Task: estimate the ωB97X-D3(BJ) result for gaseous AlH2Ph⁺ (doublet, cation of: dihydrido(phenyl)aluminium).
Answer: Al–H distance (center to ligand) 1.565 Å, Al–C distance (center to ligand) 2.048 Å, angle C-Al-H 113 deg and H–Al–H angle 135 deg

Q: What does RPBE//r2SCAN+rVV10 give for the reaction SiH2Cl* → SiH2* + Cl* (decomposition of an adsorbed fragment; the group's Cl moves to a surface Si atom that is three or more bonds from its site, and its Si atom bonds to a surface Si atom that is two bonds from its site) at the two atoms of one dimer (Si-SiH2Cl and Si-Cl) on otherwise clean Si(001)-(2×1) with one P substituent in the nearest equivalent top site unbonded to the site (periodic surface cell, 2.36 nm²) (remark: not checked against measurements)?
A: The ΔEr (product at best site found) is -0.71 eV.

Q: What does HSE06-D3(BJ)//r2SCAN+rVV10 give for the reaction TiCl4 → TiCl3* + Cl* (with one of the surface's OH pulled off it and onto the Ti, so that the unit has no bond to the surface) on Cu2O(100) with a bridging OH density of 5.6 nm⁻², as a model of the native oxide on Cu (simulation cell cross-section 1.43 nm²) (remark: r2SCAN+rVV10 missed its lab check on barriers; includes a rearrangement of the surface)?
A: The activation energy from the adsorbed state is -0.02 eV.

Task: estimate the r²SCAN result for an O atom (bonded to 1 In, 1 Ga and 2 Zn; 3.53 Å from the defect) at interstitial H (charge +1; as a hydroxyl; nearest metals Ga at 2.5 Å, Zn at 2.6 Å, Zn at 2.7 Å, In at 2.7 Å and Zn at 3.1 Å) in InGaZnO4 (amorphous) (remark: not checked against measurements; a learned potential made the glass; without the cell's charged background, about 0.2 eV higher per unit of positive charge; with the core hole its sign may differ).
Answer: O 1s BE shift (initial state only) vs. mean O BE of the defect-free film 0.02 eV and ΔEB(O 1s, initial state) with respect to the same site in the defect-free cell 0.10 eV

Q: What does ωB97M-V//ωB97X-D3(BJ) give for gaseous FeCl(CO)3⁺ (cation of: tricarbonylchloroiron)?
A: The ground-state 2S + 1 value is 5.

Q: What does HSE06 on r2SCAN geometries give for Si_N at the (10-10) IDB* inversion domain boundary in InN (space group P63mc, hexagonal) (charge state -1) (remark: not checked against measurements)?
A: The ΔE_seg (site adjacent to the fault plane, nearest position, negative = segregation favored) is 0.213 eV and the minimum segregation energy among sites near the fault, negative if attractive is -0.007 eV.

Q: What does r2SCAN+rVV10 give for the band of the Hf-O stretch of O bonded to Hf and Si (mixed with the O-Si stretch of SiH3 bonded to O; one mode per cell) at the reacting site after the step Hf-O-H* + SiH3(NiPr2) → Hf-O-SiH3* + HNiPr2 (earlier: HfCl4 binds at O-H and loses Cl as HCl, then H2O replaces the grafted group's Cl with OH, releasing HCl (three times)) on α-cristobalite SiO2(101) with 4.9 single silanols per nm² (1.6 nm² cell) (remark: the product may have lower forms; less sure, as it couples to atoms that were held)?
A: The assigned motion's contribution to the vibrational band is 46 %.

Task: estimate the DD-r2SCAN result for a Pd substitutional (Pd_{Si}) in diamond cubic Si (space group Fd-3m, cubic) (overall spin moment 0 μB when the defect charge is 0, 1 μB when it is -1) (remark: the spin is unsure; such values missed their lab check).
Answer: vertical emission energy for radiative electron capture at charge state 0 0.15 eV, E_opt (vertical), electron photoionization to the conduction band from charge -1 0.44 eV, Eem for hole capture at q = -1 (vertical, if radiative) 0.71 eV and Franck-Condon photoionization energy for hole release from charge 0 1.00 eV

Task: estimate the HSE06 result for an O vacancy (charge +1; the missing O was bonded to 4 Zn; nearest metals Zn at 1.9 Å, Zn at 1.9 Å, Zn at 2.7 Å, Zn at 2.7 Å and Zn at 3.4 Å) in amorphous indium gallium zinc oxide with an atomic ratio of In:Ga:Zn = 1:1:4 (remark: not checked against measurements; a learned potential made the glass; it may ionize in a larger cell).
Answer: energy with respect to the mean of the two adjacent charge states (positive means this state is never stable) 0.45 eV

Q: What does PBEsol ΔSCF on HSE06 geometries give for a Si atom (bonded to 4 O at 1.60 to 1.63 Å; 4.6 Å from the defect's centre; 4.9 Å into the amorphous SiO2 from the interface at the Si face (0001) of 4H-SiC) at interstitial H (charge +1; 1.6 Å into the amorphous SiO2 from the interface at the Si face (0001) of 4H-SiC) in a stack of N-incorporated SiO2 on the polar surfaces of 4H-SiC (remark: atoms' shifts narrowly missed their lab check; one small model of the interface; the frozen core made Si's shifts 12% too large in test molecules)?
A: The Si 2p core-level shift relative to the same atom in the defect-free structure is 0.19 eV, the initial-state contribution to the Si 2p core-level shift relative to the same atom without the defect is 0.21 eV and the final-state component of the Si 2p CLS vs. the same atom in the defect-free cell is -0.02 eV.

Q: What does ωB97M-V//r2SCAN+rVV10 give for the reaction InI3* → In vacancy + InI3(g) at a top In atom (originally bonded to 6 F) on (01-12) InF3 (1.17 nm^2 surface supercell) (remark: not checked against measurements; a state may be metastable)?
A: The desorption energy (E_des) of the etch product is 2.52 eV.

Q: What does harmonic transition-state theory on optB88-vdW//rev-vdW-DF2 give for the elementary step CH2NCH2* + * → CH2NCH* + H* on tetragonal WSi2(112) with Si termination (remark: the same calculation in rev-vdW-DF2 missed its lab check on barriers)?
A: The log10(kf/s⁻¹) at 200 °C is 1.7, the log10(kf/s⁻¹) at 300 °C is 3.7, the log10(kf/s⁻¹) at 400 °C is 5.1 and the log10 kb (s⁻¹ per site, unit coverages) at 300 °C is 5.1.